PBEsol ΔSCF on r2SCAN+rVV10 geometries gives a surface Mo atom (bonded to 10 Mo, and to S of the adsorbate; level with the adsorbate-free surface's top heavy atom; one of 4 alike) beside adsorbed atomic S on clean Mo(110) (adsorbate coverage of 0.89 per nm²) a Mo 3d5/2 BE (vs. EF, one-point calibration to experiment) of 227.78 eV and a Mo 3d5/2 relative binding energy (substrate line set to zero) of -0.11 eV.